* PrPtSn (#216): r2SCAN N_Pt,d(E_F) 0.69 per eV per Pt atom
* Pr2IrPt3 (#212): r2SCAN N_Pt,d(E_F) 0.48 per eV per Pt atom